First-principles data

Crystal & Symmetry & Theory & Remark & Result \\
\hline
La$_2$AuSn & Amm2 & r²SCAN & - & mean interband ε2 from 800 to 2500 nm 24 \\
Hf$_3$TaRu$_2$ & P4/mmm & r²SCAN & - & bulk modulus 181 GPa \\
RaB$_2$C$_2$ & I4/mcm & r²SCAN & - & mean Bader charge (Ra) 1.42 e; mean Bader charge (B) 1.80 e; mean Bader charge (C) -2.51 e \\
PbTiO$_3$ & P2$_1$/m & r2SCAN+rVV10 & - & mean electron mass 1.80 electron masses \\
LaAgTiO$_4$ & P4/nmm & r²SCAN & elastically unstable & elastic constant (C11) 219 GPa; elastic constant (C12) 81.3 GPa; elastic constant (C13) 108 GPa; elastic constant (C33) 141 GPa; elastic constant (C44) -20.5 GPa; elastic constant (C66) 70.5 GPa \\
USc$_3$Rb$_3$Se$_8$ & No. 166 & r2SCAN+rVV10 & - & energy above hull 4 meV/atom; cohesive energy 4.65 eV/atom; density 4.75 g/cm³; formation energy with spin-orbit coupling -1.805 eV/atom \\
BaZn$_2$AlSi & I4mm & r²SCAN & - & shear modulus 41.4 GPa; Young's modulus 101 GPa; Poisson ratio 0.21; density 5.00 g/cm³; hydrostatic bulk modulus 58.7 GPa; universal anisotropy index 0.46 \\
TiMnCoSi & F$\bar{4}$3m & r²SCAN & - & electrons per atom (filled shells, Ti 3d) 3.0; band centre from the valence band top (filled shells, Ti 3d) -2.49 eV; electrons per atom (filled shells, Mn 3d) 6.2; band centre from the valence band top (filled shells, Mn 3d) -1.35 eV; electrons per atom (filled shells, Co 3d) 8.0; band centre from the valence band top (filled shells, Co 3d) -2.30 eV \\